Calculated properties

Calculations on Mg2NbPd3 (space group P4/mmm) with r2SCAN+rVV10 (remark: doubtful: it includes the strain energy of another functional's geometry) yield a formation energy of -0.6 eV/atom.
Calculations on ZrVRu2 (space group P4/mmm) with DFT (PBEsol) yield a formation energy of -0.3 eV/atom.
With PET-MAD-S 1.6 (machine-learned potential), we obtain for Nb4AsP3 (space group Pmm2) a formation energy of -1.0 eV/atom.
Calculations on CaTlInCl4 (space group Cm) with optPBE-vdW yield a formation energy of -1.8 eV/atom.
Calculations on ScPd5As (space group P4/mmm) with DFT (r2SCAN) yield a formation energy of -0.7 eV/atom.
Calculations on MgCdZn2Se4 (space group I-42m) with r2SCAN+D3(BJ) (remark: doubtful: it includes the strain energy of another functional's geometry) yield a formation energy of -0.9 eV/atom.
With hybrid DFT (HSE06), we obtain for Ru2Ni (space group I4/mmm) (remark: doubtful: it includes the strain energy of another functional's geometry) a formation energy of 0.2 eV/atom.
Calculations on RbNa2Sc3Se6 (space group Cm) with DFT (LDA) yield a formation energy of -1.6 eV/atom.